Calculated properties

formula; system; theory; remark; result
α-cristobalite SiO2(101) with 4.9 Q3 silanols per nm²; "etch step (*O)2Si(OH)2 + H3PO4(g) → (*O)Si(OH)2(OPO(OH)2) + *OH (H3PO4 breaking the Si-O back bond; once the site has reacted with 1 H2O), 1.63 nm² surface cell"; r²SCAN+rVV10; not checked against measurements; "binding energy of the reactant on the surface before reaction (negative if bound) -1.53 eV; reaction energy with the separated reactants as the zero of energy -0.85 eV; product energy relative to the isolated reactants, at the most favourable site found -1.24 eV"
Y(OH)2(H2O)-OY(OH)2(H2O) (solvent: water); before any attack on the bond shown by the dash, its lowest tautomer has a proton moved; B3LYP-D4/C-PCM; -; Y–O_LG distance (LG: leaving group) 2.226 Å